DFT results

Formula, Space group, System, Theory, Remark, Result
In5Sn3, "P4/mmm, no. 123", -, DFT (LDA), -, electronic density of states near the Fermi level (within about 0.4 eV) 0.462 states/eV per atom
Ca2RuAlO6, "Fm-3m, no. 225", -, LDA (VWN), not the ground state, electronic density of states near the Fermi level (within about 0.4 eV) 0.471 states/eV per atom; spin polarization ratio near the Fermi energy -0.87 %; maximum site-projected spin moment 0.533 Bohr magnetons
ZrTe3, "P2_1/m, no. 11", "Te-site Se (site 3 of 3), 1 in 24", DFT (LDA), -, substitution energy -0.19 eV
Zr2Pt2TeS2Se5, "Pm, no. 6", -, DFT-HSE06, -, calculated bandgap energy 0.00 eV
BaSrIn, F-43m, "(110) surface, 11.5 Å film", DFT-HSE06, -, electronic density of states near the Fermi level (within about 0.2 eV) 1.328 states/eV per atom
Au14CuGe, "Amm2, no. 38", -, MS-B86bl, -, electronic density of states near the Fermi level (within about 0.4 eV) 0.322 states/eV per atom
Mn3Ni (100) surface, "I4/mmm, no. 139", 3.5 Å film, PET-OMat-S (machine-learned potential), -, surface formation energy 2.30 J m⁻²
Ta2AuAl, I4/mmm, "(100) surface, 5.8 Å film", PET-MAD-S 1.6 (machine-learned potential), -, surface formation energy 2.41 J m⁻²
LaAuAl6, P4/mmm, -, WC, doubtful: it includes the strain energy of another functional's geometry, formation energy -0.37 eV atom⁻¹
Fr2WOCl5, I4mm, "(100) surface, 10.7 Å film", HISS, -, work function 4.92 eV
AgAu2I4, "C2, no. 5", -, SevenNet-l3i5 (machine-learned potential), -, cell volume per atom 41.6 Å³ per atom
CaCO3 (001) surface, "P-1, no. 2", 18.7 Å film, r2SCAN+rVV10, -, EA 1.05 eV